First-principles data

Q: What does LAK on r2SCAN geometries give for an H atom (of a hydroxyl; nearest O at 0.979 and 2.07 Å; its O has Ga at 1.92 Å (which has 5 O), Ga at 2.06 Å (5 O)) at interstitial H (charge -1; as a hydroxyl; nearest metals Ga at 2.4 Å, Ga at 2.6 Å, Zn at 2.9 Å, In at 2.9 Å and Zn at 3.0 Å) in am-InGaZnO4 (remark: such values missed their lab check, which had only other elements; a learned potential made the glass; it may ionize in a larger cell; metals trap two of the electrons, and in HSE06 such forms are almost never as stable as charge +1; includes a lasting rearrangement of the glass)?
A: The ²H NMR quadrupolar coupling parameter C_Q is 0.252 MHz and the electric-field-gradient (EFG) asymmetry η is 0.09.

Task: estimate the DFT-r2SCAN result for an H atom (of a hydroxyl; nearest O at 0.988 and 1.78 Å; its O has In at 2.18 Å (which has 6 O), In at 2.21 Å (5 O), In at 2.24 Å (6 O)) at interstitial H (charge +1; as a hydroxyl; nearest metals In at 2.5 Å, In at 2.6 Å, In at 2.8 Å, In at 2.9 Å and In at 2.9 Å) in In-Ga-O in the amorphous phase (In:Ga at. ratio 3:1) (remark: such values missed their lab check, which had only other elements; a learned potential made the glass).
Answer: ²H NMR quadrupolar coupling parameter C_Q 0.228 MHz and electric-field-gradient (EFG) asymmetry η 0.05

Task: estimate the HSE06 on r2SCAN geometries result for an H atom (neighbours Zn at 1.63 Å (which has 3 O), In at 2.09 Å (5 O); nearest O at 2.49 and 2.63 Å) at interstitial H (charge -1; as H on metal; nearest metals Zn at 1.6 Å, In at 2.1 Å, In at 3.1 Å, In at 3.6 Å and Zn at 3.6 Å) in In-Zn-O in the amorphous phase (In:Zn at. ratio 2:1) (remark: such values missed their lab check, which had only other elements; a learned potential made the glass; usually not the lowest form at this charge).
Answer: ²H NMR quadrupolar coupling parameter C_Q 0.056 MHz and electric-field-gradient (EFG) asymmetry η 0.41

Task: estimate the LAK on r2SCAN geometries result for an H atom (of a hydroxyl; nearest O at 0.978 and 1.96 Å; its O has In at 2.13 Å (which has 5 O), In at 2.25 Å (6 O), In at 2.53 Å (6 O)) at interstitial H (charge +1; as a hydroxyl; nearest metals In at 2.4 Å, In at 2.6 Å, In at 2.7 Å, Zn at 2.7 Å and In at 3.1 Å) in amorphous In-Ga-Zn-O (In:Ga:Zn = 4:1:1) (remark: such values missed their lab check, which had only other elements; a learned potential made the glass).
Answer: ²H NMR quadrupolar coupling parameter C_Q 0.258 MHz and electric-field-gradient (EFG) asymmetry η 0.04